| compound | space group | system | method | remark | result |
|---|---|---|---|---|---|
| Co12P7Zr2 | No. 174 | selenium-for-phosphorus substitution (site 1 of 3), on 1 of 14 sublattice sites | r2SCAN | - | electronic DOS in a window of about ±0.4 eV centered on the Fermi energy 0.426 states/eV per atom; net magnetic moment of the simulation cell (spin only) 15.56 μ_B; maximum local spin moment 1.290 μ_B |
| MgAg3Ga3 | R-3 | (0001) surface, 10.4 Å film | r2SCAN | - | surface energy per unit area 0.99 J m-2 |
| Ba2S4Si | No. 40 | - | HSE12 | - | calculated largest energy gap near the Fermi level 4.413 eV; calculated HOMO-LUMO gap 4.413 eV |
| Co2Fe5Ni | No. 160 | - | PBEsol | - | electronic DOS in a window of about ±0.4 eV centered on the Fermi energy 1.054 states/eV per atom; spin polarization P close to the Fermi level -46.18 %; maximum local spin moment 2.645 μ_B |
| BiNiZr | No. 63 | atomically thin sheet, 2 ML | HSE06+D3(BJ) | - | vacuum work function 4.26 eV |
| N2Se2Sr5 | No. 12 | - | PBEsol | - | bulk modulus K 48 GPa |
| B4TeSe3S4 | P1 | - | PET-MAD-S 1.6+D3(BJ) (machine-learned potential) | - | shear modulus (VRH average) 7.78 GPa; Young's modulus (Voigt–Reuss–Hill average) 19.30 GPa; highest Gamma-point phonon wavenumber of the calculated cell 939.2 cm-1; Poisson's ratio (Voigt–Reuss–Hill average) 0.241 |
| Rh3V(111) slab | No. 221 | 4.3 Å thick | HSE06 | - | vacuum work function 4.91 eV |
| Al3B2Ru4 | No. 123 | germanium-for-aluminum substitution (next to 2 Al, 4 B and 8 Ru), on 1 of 12 sublattice sites | r2SCAN+SOC | - | electronic DOS in a window of about ±0.4 eV centered on the Fermi energy 0.246 states/eV per atom |
| Rh2W(010) slab | No. 62 | 6.5 Å thick | SOGGA | doubtful: it includes the strain energy of another functional's geometry | surface energy per unit area 3.14 J m-2 |
| CdMg4O6Zn | No. 6 | - | optPBE-vdW | - | shear modulus (VRH average) 86.14 GPa; Young's modulus (Voigt–Reuss–Hill average) 216.6 GPa; highest Gamma-point phonon wavenumber of the calculated cell 584.8 cm-1; Poisson's ratio (Voigt–Reuss–Hill average) 0.257; longitudinal sound velocity vl (polycrystalline) 7.325 km s⁻¹; transverse elastic wave velocity in the polycrystal 4.189 km s⁻¹ |
| AuCMn2 | No. 194 | neutral carbon monovacancy, calculated in a cell of 32 atoms | r2SCAN+rVV10 | - | electronic DOS in a window of about ±0.4 eV centered on the Fermi energy 0.408 states/eV per atom; spin polarization P close to the Fermi level -44.70 %; net magnetic moment of the simulation cell (spin only) 47.95 μ_B; maximum local spin moment 3.292 μ_B |
| CdCu2S3SeSi | No. 8 | - | HSE06 | - | unit-cell edge length a 7.852 Å; lattice parameter b 7.819 Å; lattice constant c 6.534 Å; density 4.547 g/cm^3; ⟨dNN⟩ 2.257 Å; conventional-cell β 126.3 deg |
| AlNbO4 | No. 15 | - | r2SCAN | doubtful | conduction-band effective mass 4.50 m0 |
| GeSY(101) slab | No. 129 | 13.7 Å thick | LDA | doubtful: it includes the strain energy of another functional's geometry | surface energy per unit area 1.04 J m-2 |
| rock salt SnTe | No. 225 | palladium-for-tin substitution, on 1 of 16 sublattice sites | PBEsol | - | unit-cell edge length a 6.226 Å; mean dopant–neighbour distance over the 6 closest atoms 2.886 Å; per-atom volume change ΔV/V0 -3.053 % |